Simulation summary

Within r²SCAN+SOC, a neutral Si-on-Ge antisite (6-fold site) in ZrNi3Ge2Si2 (Pm) (32-atom cell) is found to have a DOS within ~0.4 eV of E_F of 0.399 states/eV per atom. A neutral Ag vacancy in BaAg2Al2 (I4/mmm) (25-atom cell, from the pure elements) was studied in MACE-MPA-0 (machine-learned potential), where its energy of formation equals 0.87 eV. Within HSE12, ordered Mg0.5Cd0.5Te (11-20) (#160) (t_film = 9.2 Å) (remark: doubtful: it includes the strain energy of another functional's geometry) is found to have an E_surf of 0.29 J/m². The (10-10) surface of Pb2SnS2Te (P-3m1) (7.4 Å film) was studied in SCAN+rVV10, where its VBM depth below vacuum equals 5.31 eV. A slab model of the (11-20) surface of Ba5Sr2 (t_film ≈ 10 Å, surface ∥ parent {110}_cubic) was studied in r2SCAN, where its work function equals 2.46 eV. Au substituting for Hg in HgRhF6 (R-3) (1 in 4) was studied in r2SCAN, where its a equals 5.098 Å, its c-axis lattice parameter equals 14.59 Å, its average distance from the dopant site to its 6 nearest neighbors equals 2.185 Å and its ΔV_atom/V_atom equals -2.218 %. Within r2SCAN, Sc3ZnAl2 (P4/mmm) is found to have a DOS within ~0.2 eV of E_F of 0.469 states/eV per atom. Within PBEsol, a Cd atom occupying a Na lattice site (site 1 of 2) in Na2NiGaF7 (#74) (sublattice concentration 1/8) (remark: not the ground state) is found to have a substitution energy E_sub of 3.55 eV.